Calculated properties

KSnH$_{3}$ (space group #11)
functional: r²SCAN
m$_{e}$* at 8° from [101]: 0.67 m_0
conduction-band effective mass along b: 0.71 m_0
m$_{e}$* at 14° from [10$\bar{1}$]: 0.87 m_0

RhI2Cl (space group C2/m)
functional: r²SCAN+rVV10
m$_{e}$* at 3° from [101]: 0.73 m_0
conduction-band effective mass along b: 1.1 m_0
m$_{e}$* at 2° from [10$\bar{1}$]: 3.8 m_0

C$_{19}$H$_{31}$ClN$_{2}$O (space group #1)
functional: r²SCAN+rVV10
conduction-band effective mass along the [111] axis: 7.4 m_0
m$_{e}$* at 12° from [1$\bar{1}$0]: 21 m_0
m$_{e}$* at 14° from [11$\bar{1}$]: 45 m_0

Pr$_{2}$GeI$_{2}$ (space group #164)
functional: r²SCAN+rVV10
m$_{e}$* in the ab plane: 0.21 m_0
electron effective mass along c: 1.2 m_0

RbBiVI6 (space group P312)
functional: r²SCAN+U+rVV10
m$_{e}$* in the ab plane: 1.5 m_0
electron effective mass along c: 1.0 m_0

CsLiPaS$_{3}$ (space group #63)
functional: r²SCAN+rVV10
electron effective mass along a: 4.9 m_0
electron effective mass along c: 8.0 m_0
conduction-band effective mass along b: 42 m_0

Na$_{4}$CoTeO$_{6}$ (space group #13)
functional: r²SCAN+U
m$_{e}$* at 8° from [101]: 0.44 m_0
conduction-band effective mass along b: 0.46 m_0
m$_{e}$* at 6° from [10$\bar{1}$]: 0.47 m_0

CsLaSe4 (space group P4/nbm)
functional: r²SCAN+rVV10
m$_{e}$* in the ab plane: 0.38 m_0
electron effective mass along c: 2.6 m_0

Sr$_{4}$CrN$_{4}$ (space group #62)
functional: r²SCAN
conduction-band effective mass along b: 2.6 m_0
electron effective mass along a: 3.0 m_0
electron effective mass along c: 8.2 m_0

Li2UCl5 (space group Pmmn, orthorhombic)
functional: r²SCAN+U
electron effective mass along a: 1.3 m_0
conduction-band effective mass along b: 17 m_0
electron effective mass along c: 19 m_0

RbAgS (space group #63)
functional: r²SCAN+rVV10
electron effective mass along c: 0.36 m_0
conduction-band effective mass along b: 0.61 m_0
electron effective mass along a: 1.2 m_0

Li$_{2}$AgAsO$_{4}$ (space group #121)
functional: r²SCAN
m$_{e}$* in the ab plane: 0.40 m_0
electron effective mass along c: 0.41 m_0

C8H24Cl2N2O (space group C2/c)
functional: r²SCAN+rVV10
conduction-band effective mass along b: 0.81 m_0
electron effective mass along c: 1.0 m_0

C17H15BrO (space group C2)
functional: r²SCAN+rVV10
conduction-band effective mass along b: 6.0 m_0
effective electron mass at 10° to the ab-plane normal: 18 m_0
electron effective mass along a direction 10° from [100]: 45 m_0

SrAsSe$_{2}$F (space group #129)
functional: r²SCAN+rVV10
m$_{e}$* in the ab plane: 0.095 m_0
electron effective mass along c: 12 m_0

Cs$_{2}$Pr$_{2}$NpSe$_{6}$ (space group #12)
functional: r²SCAN+rVV10
electron effective mass along a: 3.4 m_0
conduction-band effective mass along b: 4.3 m_0

ZnSbF$_{5}$ (space group #14)
functional: r²SCAN
conduction-band effective mass along b: 0.79 m_0
electron effective mass along c: 0.80 m_0
electron effective mass m* parallel to the reciprocal axis a*: 0.95 m_0

Cs$_{2}$Sm$_{2}$ZrS$_{6}$ (space group #12)
functional: r²SCAN+rVV10
conduction-band effective mass along b: 0.41 m_0
m$_{e}$* at 19° from [101]: 0.84 m_0
m$_{e}$* at 7° from [10$\bar{1}$]: 1.9 m_0

Ge$_{7}$Si$_{9}$ (space group #1)
functional: r²SCAN
electron effective mass m* along a direction tilted 4° from the reciprocal axis b*: 0.22 m_0
electron effective mass along a direction 4° from [100]: 0.26 m_0
electron effective mass in a direction tilted 2 degrees from the c axis: 0.79 m_0

C$_{17}$H$_{11}$N$_{3}$ (space group #2)
functional: r²SCAN+rVV10
electron mass in a direction 15° away from the perpendicular to the b–c plane: 4.5 m_0
m$_{e}$* at 7° from [011]: 5.0 m_0
m$_{e}$* at 18° from [01$\bar{1}$]: 7.2 m_0

InPuCl$_{5}$ (space group #15)
functional: r²SCAN+rVV10
conduction-band effective mass along b: 7.1 m_0
electron effective mass in a direction tilted 11 degrees from the c axis: 12 m_0

K$_{3}$Sb$_{2}$Cl$_{9}$ (space group #164)
functional: r²SCAN+rVV10
m$_{e}$* in the ab plane: 0.87 m_0
electron effective mass along c: 0.56 m_0

C$_{6}$H$_{7}$Br$_{2}$N (space group #14)
functional: r²SCAN+rVV10
electron effective mass along a direction 5° from [100]: 3.3 m_0
effective electron mass at 5° to the ab-plane normal: 20 m_0

brownmillerite-type Sr$_{2}$In$_{2}$O$_{5}$
functional: r²SCAN
electron effective mass along c: 0.33 m_0
electron effective mass along a: 0.33 m_0
conduction-band effective mass along b: 0.35 m_0